PBEsol on rescaled r2SCAN geometries gives the N_i–S_Mo defect pair in Mo (molybdenum) (Im-3m, cubic) (supercell of 108 sites, d_pair = 3.66 Å, no host neighbors in common, CN(N–Mo) = 4) (remark: not checked against measurements; the interaction reaches far, so further shells and periodic images may matter) a binding energy (positive if they attract) of 0.242 eV.
PBEsol on rescaled r2SCAN geometries gives the Mg-C pair (Mg on Ru's site and interstitial C) in Ru (P63/mmc) (96-site supercell) (remark: not checked against measurements; the interaction reaches far, so further shells and periodic images may matter) a binding energy (of the most stable configuration found, positive if they attract) of 0.321 eV.